{"compound": "La3Y2LuO9", "space_group": "#156", "system": "neutral missing O atom (next to 4 La), relative to the pure elements, supercell of 45 atoms", "method": "r²SCAN+D3(BJ)-ATM", "formation energy E_f [eV]": 6.90}
{"compound": "Ba2GeTe5", "space_group": "Cm", "system": "neutral Te vacancy (site 3 of 4), 32-atom cell, from the pure elements", "method": "SevenNet-0 (machine-learned potential)", "formation energy E_f [eV]": 0.34}
{"compound": "In4Al3As4Sb3", "space_group": "#44", "system": "neutral missing In atom (site 3 of 4), relative to the pure elements, supercell of 28 atoms", "method": "SevenNet-l3i5 (machine-learned potential)", "formation energy E_f [eV]": 1.97}
{"compound": "InGa3Al4As8", "space_group": "Pm", "system": "neutral As-on-Ga antisite (site 2 of 3), 32-atom cell, from the pure elements", "method": "PBEsol", "formation energy E_f [eV]": 1.80}
{"compound": "Co3Ni4Cu", "space_group": "#10", "system": "neutral Ni on the Co site (site 1 of 2), relative to the pure elements, supercell of 32 atoms", "method": "r²SCAN+rVV10", "remark": "doubtful: it includes the strain energy of another functional's geometry", "formation energy E_f [eV]": -0.07}
{"compound": "CaPd2O4", "space_group": "#88", "system": "neutral missing Ca atom, relative to the pure elements, supercell of 28 atoms", "method": "MACE-MPA-0 (machine-learned potential)", "formation energy E_f [eV]": 8.45}
{"compound": "ZrTa2N4", "space_group": "#63", "system": "neutral Ta on the Zr site, relative to the pure elements, supercell of 42 atoms", "method": "PBEsol", "formation energy E_f [eV]": 1.78}
{"compound": "In5Ga2P5As2", "space_group": "Imm2", "system": "neutral In vacancy (site 4 of 5), 28-atom cell, from the pure elements", "method": "PET-MAD-S 1.6 (machine-learned potential)", "formation energy E_f [eV]": 4.62}
{"compound": "SnGe3Si10", "space_group": "#160", "system": "neutral missing Si atom (site 4 of 10), relative to the pure elements, supercell of 42 atoms", "method": "PBEsol", "formation energy E_f [eV]": 0.59}
{"compound": "TiTaW14", "space_group": "Cmmm", "system": "neutral He interstitial, 32-atom cell, from the pure elements", "method": "r²SCAN+SOC", "remark": "doubtful: it includes the strain energy of another functional's geometry", "formation energy E_f [eV]": 4.95}
{"compound": "CdZn7SeTe7", "space_group": "P1", "system": "neutral Se interstitial, 32-atom cell, from the pure elements", "method": "PBEsol", "formation energy E_f [eV]": 1.52}
{"compound": "HfZrGe2O8", "space_group": "Pm", "system": "neutral H interstitial, 24-atom cell, from the pure elements", "method": "MACE-MPA-0 (machine-learned potential)", "formation energy E_f [eV]": -0.47}
{"compound": "HfRh2Ga", "space_group": "P4/mmm", "system": "neutral Hf vacancy, 32-atom cell, from the pure elements", "method": "PBEsol", "formation energy E_f [eV]": 1.95}
{"compound": "NaCaLuH6", "space_group": "#174", "system": "neutral missing H atom (10-fold site), relative to the pure elements, supercell of 27 atoms", "method": "MACE-MPA-0 (machine-learned potential)", "formation energy E_f [eV]": 1.23}
{"compound": "SrAgBiSe3", "space_group": "#11", "system": "neutral missing Bi atom, relative to the pure elements, supercell of 24 atoms", "method": "PET-MAD-S 1.6 (machine-learned potential)", "formation energy E_f [eV]": 3.36}
{"compound": "InGa6P3Sb4", "space_group": "#8", "system": "neutral Sb on the Ga site (site 1 of 6), relative to the pure elements, supercell of 42 atoms", "method": "SevenNet-0 (machine-learned potential)", "formation energy E_f [eV]": 0.82}
{"compound": "MgAg3Ga3", "space_group": "#148", "system": "neutral Ag on the Mg site, relative to the pure elements, supercell of 28 atoms", "method": "PBEsol", "formation energy E_f [eV]": 0.65}
{"compound": "Ba2ZnGa4Si3", "space_group": "#115", "system": "neutral missing Si atom (5-fold site), relative to the pure elements, supercell of 30 atoms", "method": "PET-OMAD-S (machine-learned potential)", "formation energy E_f [eV]": 1.03}
{"compound": "Ca2Pd6Ge3", "space_group": "#157", "system": "neutral missing Pd atom (10-fold site), relative to the pure elements, supercell of 33 atoms", "method": "HSE06", "remark": "doubtful: it includes the strain energy of another functional's geometry", "formation energy E_f [eV]": 1.57}
{"compound": "MoCu3Se4", "space_group": "#215", "system": "neutral Se on the Mo site, relative to the pure elements, supercell of 32 atoms", "method": "optB88-vdW", "remark": "doubtful: it includes the strain energy of another functional's geometry", "formation energy E_f [eV]": 1.83}
{"compound": "Fe2Pd3Ni3", "space_group": "#47", "system": "neutral Pd on the Fe site, relative to the pure elements, supercell of 32 atoms", "method": "r2SCAN", "formation energy E_f [eV]": 0.52}
{"compound": "Al3AsSb2", "space_group": "#119", "system": "neutral missing Sb atom, relative to the pure elements, supercell of 54 atoms", "method": "mBEEF", "remark": "doubtful: it includes the strain energy of another functional's geometry", "formation energy E_f [eV]": 3.89}
{"compound": "Hf2Se3", "space_group": "#163", "system": "neutral interstitial Hf, supercell size: 40 atoms, chemical potential limit: Hf-rich", "method": "vdW-DF2", "formation energy E_f [eV]": 1.74}
{"compound": "In7GaP4As4", "space_group": "#25", "system": "neutral In on the P site (next to 1 Ga and 3 In), relative to the pure elements, supercell of 32 atoms", "method": "MACE-MPA-0+D3(BJ) (machine-learned potential)", "formation energy E_f [eV]": 1.59}